Simulation summary

Y2ScInN4 [P4/mmm], +3% (001) biaxial strain, out-of-plane dimension fixed | r²SCAN+D3(BJ) | strain energy E_s: 29.47 meV per atom | average of the two in-plane principal stresses (tension taken as positive): 10.81 GPa
V6N [P-31m] | r²SCAN+rVV10 | mean density of states in a window of roughly ±0.2 eV centred on E_F: 1.285 states/eV per atom
AsSeCl [P3m1], under 3 GPa pressure | SG4 | theoretical minimum direct band gap: 1.000 eV
ZnI2 [P-3m1] | HSE06+D3 | theoretical minimum direct band gap: 3.350 eV; vs experimental value: ZnI2 (I41/acd): band gap 4.75 eV